Calculated properties

Task: estimate the PBEsol result for the band of the bend of OH bonded to Si (mixed with the Si-O stretch of OH bonded to Si; the lower in wavenumber of 2 such; one mode per cell) at the reacting site before the step O-SiMe3* + AlMe2(OiPr) → O-AlMe(OiPr)* + SiMe4 (earlier: SiMe3(NMe2) binds at O-H and loses NMe2 as HNMe2) on hydroxylated (101) face of α-cristobalite SiO2 with 4.9 OH nm⁻² present as single silanols (1.6 nm² supercell) (remark: not checked against measurements).
Answer: infrared intensity per cell for polarization perpendicular to the surface 9.0 km/mol